{"formula": "W2C", "sg": "P-31m", "case": "Ti diffusion by exchange with a vacancy, occupying the W lattice site, associated with a missing W atom", "xc": "r2SCAN", "remark": "this method missed its lab check", "activation energy for diffusion with a frozen-in vacancy concentration [eV]": 3.02}
{"formula": "ZrN", "sg": "Fm-3m", "case": "Ru diffusion by exchange with a vacancy, occupying the N lattice site, associated with a missing N atom", "xc": "r2SCAN", "remark": "this method missed its lab check", "activation energy for diffusion with a frozen-in vacancy concentration [eV]": 3.10}
{"formula": "NiSi", "sg": "Pnma", "case": "Ag diffusion by exchange with a vacancy, Ni-site species + V_Ni pair, cell setting with b < a < c", "xc": "PBEsol on r2SCAN geometries", "remark": "the same calculation in r2SCAN missed its lab check; an upper bound", "activation energy for diffusion with a frozen-in vacancy concentration [eV]": 2.39}
{"formula": "NiAl", "sg": "Pm-3m", "case": "W diffusion by exchange with a vacancy, occupying the Ni lattice site, associated with a missing Ni atom", "xc": "r2SCAN", "remark": "this method missed its lab check; an upper bound", "activation energy for diffusion with a frozen-in vacancy concentration [eV]": 2.68}
{"formula": "TaC", "sg": "Fm-3m", "case": "Ge diffusion by exchange with a vacancy, occupying the C lattice site, associated with a missing C atom", "xc": "r2SCAN", "remark": "this method missed its lab check", "activation energy for diffusion with a frozen-in vacancy concentration [eV]": 3.73}
{"formula": "RuAl", "sg": "Pm-3m", "case": "Ag diffusion by exchange with a vacancy, occupying the Ru lattice site, associated with a missing Ru atom", "xc": "PBEsol on r2SCAN geometries", "remark": "the same calculation in r2SCAN missed its lab check; an upper bound", "activation energy for diffusion with a frozen-in vacancy concentration [eV]": 2.31}
{"formula": "NbN", "sg": "P-6m2", "case": "Al diffusion by exchange with a vacancy, occupying the N lattice site, associated with a missing N atom", "xc": "PBEsol on r2SCAN geometries", "remark": "the same calculation in r2SCAN missed its lab check; an upper bound", "activation energy for diffusion with a frozen-in vacancy concentration [eV]": 2.62}
{"formula": "Al3Sc", "sg": "Pm-3m", "case": "Ta diffusion by exchange with a vacancy, occupying the Al lattice site, associated with a missing Al atom", "xc": "RPBE on r2SCAN geometries", "remark": "the same calculation in r2SCAN missed its lab check; sensitive to the numerical settings", "activation energy for diffusion with a frozen-in vacancy concentration [eV]": 1.37}